Simulation summary

K2P2S6 (Immm, #71); r2SCAN+rVV10 shifted to the HSE06 gap; computed optical absorption onset relative to E_g 0.28 eV; E_onset (direct absorption, α = 10/μm) 3.57 eV; α_dir(589 nm) 0.00 per μm; η_max of an ideal 0.5 μm thick solar cell (direct transitions only) 6.1 %
TiNF (P4/nmm, #129); r2SCAN shifted to the HSE06 gap; computed optical absorption onset relative to E_g 0.72 eV; E_onset (direct absorption, α = 10/μm) 2.31 eV; α_dir(589 nm) 0.00 per μm; η_max of an ideal 0.5 μm thick solar cell (direct transitions only) 10.8 %